Calculated properties

compound & space group & case & method & remark & result \\
\hline
Cd$_5$STe$_5$Zn & P3m1 & neutral $\mathrm{V_{Cd}}$ (site 4 of 5), cell size N$_{atoms}$ = 36 & GAM & doubtful: the moment doesn't fit the electron count, so bands are partly filled on this k-mesh & theoretical largest spacing between adjacent energy levels near the Fermi level 0.917 eV; theoretical ε(lowest unoccupied) − ε(highest occupied) 0.000 eV \\
AlNi$_5$Pt$_6$ & C2/m & (100) surface, 12.9 Å thick layer & HSE12 & - & DOS within ~0.2 eV of E$_F$ 0.231 states/eV per atom; spin polarization P close to the Fermi level -7.21 %; highest spin moment of any atom 1.397 μB \\